La5SiTe4 (I4/m), Ba substitutional on La (BaLa) (next to 2 Si and 4 Te), 1 in 20 by r²SCAN -> substitution energy 0.20 eV
In2PbTe4Th (P2/m), Sb substitutional on Te (SbTe) (next to 3 In, 2 Pb and 1 Th), 1 in 16 by MACE-MPA-0 (machine-learned potential) -> substitution energy 1.11 eV
2H-Se2Ta, Sr substitutional on Ta (SrTa), 1 in 8 by r²SCAN (remark: doubtful: it includes the strain energy of another functional's geometry) -> substitution energy 1.51 eV
AlMoW2 (P4_2/mmc), In substitutional on Al (InAl), 1 in 8 by HSE -> substitution energy 1.93 eV
BaRh6Si4 (P-6m2), Ga substitutional on Si (GaSi) (9-fold site), 1 in 12 by BEEF-vdW (remark: doubtful: it includes the strain energy of another functional's geometry) -> substitution energy 1.21 eV
IrPTe (Pbca), As substitutional on P (AsP), 1 in 8 by GGA-PBEsol -> substitution energy 0.39 eV
AlGa3In4Sb8 (Cm), Si substitutional on Ga (SiGa) (site 2 of 3), 1 in 6 by r2SCAN+rVV10 (remark: doubtful) -> substitution energy 1.37 eV
wurtz-stannite Ag2CdS4Sn, Li substitutional on Ag (LiAg), 1 in 8 by r2SCAN+SOC (remark: doubtful: it includes the strain energy of another functional's geometry) -> substitution energy -2.23 eV
KSe3Tl (Cmc2_1), Zn substitutional on Tl (ZnTl), 1 in 8 by HSE (remark: doubtful: it includes the strain energy of another functional's geometry) -> substitution energy 1.23 eV
Ba2Br2HgO2 (C2/m), S substitutional on Br (SBr), 1 in 8 by GGA-PBEsol -> substitution energy 2.73 eV
AsIn4N2P (P3m1), Ge substitutional on P (GeP), 1 in 4 by SOGGA11 (remark: doubtful: it includes the strain energy of another functional's geometry) -> substitution energy 1.16 eV
C2SiTi2W (P6_3/mmc), Sb substitutional on Si (SbSi), 1 in 8 by AM05 (remark: doubtful: it includes the strain energy of another functional's geometry) -> substitution energy 0.74 eV
Hf3S4Te2 (C2/m), Bi substitutional on Hf (BiHf) (5-fold site), 1 in 9 by PET-OMAD-S (machine-learned potential) (remark: doubtful: it includes the strain energy of another functional's geometry) -> substitution energy 3.74 eV
Mo3Se4 (R-3), Te substituting for Se (3-fold site), 1 in 16 by HSE -> substitution energy 0.50 eV
BaBi2O6 (Fddd), Mo substitutional on Bi (MoBi), 1 in 8 by PET-OMAD-S (machine-learned potential) -> substitution energy -4.77 eV
In2O7Si2 (C2/m), W substitutional on In (WIn), 1 in 6 by SCAN+rVV10 (remark: doubtful: it includes the strain energy of another functional's geometry) -> substitution energy 2.58 eV